First-principles data

Compound & Symmetry & Case & Functional & Result \\
\hline
Gd2CF2 & P-3m1 & at 600 K & DFT-r2SCAN & lattice thermal conductivity within one 100 nm grain (a) 2.8 W/(m K); lattice thermal conductivity within one 100 nm grain (b) 2.8 W/(m K); lattice thermal conductivity within one 100 nm grain (c) 1.7 W/(m K) \\
Li4FeSbO6 & C2 & - & r2SCAN+U & rms displacement along one axis at 298 K (Li) 0.135 Å; rms displacement along one axis at 298 K (Fe) 0.070 Å; rms displacement along one axis at 298 K (Sb) 0.060 Å; rms displacement along one axis at 298 K (O) 0.077 Å \\